Computed values

EuAg2NaF8 (I422); r2SCAN; formation energy: -2.51 eV/atom
TaRhBa2O6 (P63/mmc); r2SCAN; formation energy: -2.75 eV/atom
Y11La (P6/mmm); r2SCAN; formation energy: 0.06 eV/atom
Cu2Pt3O8 (C2/m); r2SCAN+U; formation energy: -0.67 eV/atom
C20H14Cl2N2 (P-1); r2SCAN+rVV10; formation energy: -0.01 eV/atom
Sn4Rh2Y (Pnma); r2SCAN; formation energy: -0.62 eV/atom
InRuLa5 (P4/mmm); r2SCAN; formation energy: -0.31 eV/atom
Fr2Pu3O14Te2 (P-1); r2SCAN+U; formation energy: -2.22 eV/atom
C10H13NO (P1); r2SCAN+rVV10; formation energy: -0.19 eV/atom
C13H11CdCl2NO5 (P21); r2SCAN+rVV10; formation energy: -0.48 eV/atom
ZnPtHf (Cmcm); r2SCAN; formation energy: -0.91 eV/atom
Al12Ru4U3 (P63/mmc); r2SCAN; formation energy: -0.57 eV/atom